Calculated properties

Ti4IrCo (P4/mmm, #123) by DFT-PBEsol -> length of lattice vector a 2.998 Å, c lattice constant 9.554 Å, density ρ 8.559 g/cc, average nearest-neighbor distance ⟨d_NN⟩ 2.611 Å, average distance between Ir and its 8 nearest neighbours 2.654 Å
Zr2Sn (P4/nmm, #129), Bi_Sn center, sublattice concentration 1/8 by BEEF-vdW -> near-Fermi-level density of states (DOS, window half-width ≈ 0.4 eV) 0.823 states/eV per atom
IrNi6Cu (P4/mmm, #123), Fe_Ni center (next to 4 Ir and 8 Ni), sublattice concentration 1/24 by DFT-r2SCAN (remark: doubtful: it includes the strain energy of another functional's geometry) -> substitution energy E_sub -0.3 eV
KCd2Zn2As3 (R-3m, #166), (11-20) face, t_film = 4.2 Å by PET-MAD-S 1.6 (machine-learned potential) -> surface energy γ 0.4 J/m2
Zr3Ir (C2, #5) by DFT-r2SCAN -> length of lattice vector a 12.20 Å, b 10.77 Å, c lattice constant 5.724 Å
NaAuC2 (P4/mmm, #123) by DSH -> calculated band gap 2.4 eV
MnCo4Te6 (R-3, #148) by DFT-PBEsol (remark: not the ground state) -> second-order elastic constant C13 76.68 GPa, second-order elastic constant C33 133.7 GPa, second-order elastic constant C44 54.13 GPa, highest Γ-point phonon frequency of the simulation cell 224.9 cm⁻¹, maximum spin magnetic moment on a single atom 2.729 μB, formation energy referenced to the R-3 phases of Co5Te6 and Mn5Te6 16.27 meV per atom
In5Ga2P3Sb4 (Cm, #8), neutral V_P center (site 2 of 3), 42-atom host supercell, chemical potentials taken from the elemental phases by DFT-PBEsol -> formation energy 1.8 eV
TiNb2Mo3 (P4/mmm, #123), (110) face, t_film = 6.7 Å by DFT-r2SCAN -> average nearest-neighbor distance ⟨d_NN⟩ 2.722 Å, extent of the slab's atomic coordinates along the surface normal 4.478 Å, smallest interatomic separation 2.677 Å
Sc4IrCu2In (C2/m, #12) by optB88-vdW -> near-Fermi-level density of states (DOS, window half-width ≈ 0.4 eV) 0.662 states/eV per atom
CaAuZn3 (I4mm, #107), (100) face, t_film = 8.1 Å by DFT-r2SCAN -> surface energy γ 0.9 J/m2
Cs3RbBr4F4 (Amm2, #38) by DFT-PBEsol -> G_Hill 7.74 GPa, isotropic Young's modulus in the Voigt–Reuss–Hill (VRH) scheme 20.56 GPa, highest Γ-point phonon frequency of the simulation cell 286.2 cm⁻¹, formation energy referenced to the I4/mmm phases of RbBrF and CsBrF 4.258 meV per atom, ν (Hill average) 0.328, polycrystalline P-wave velocity 2.689 km s⁻¹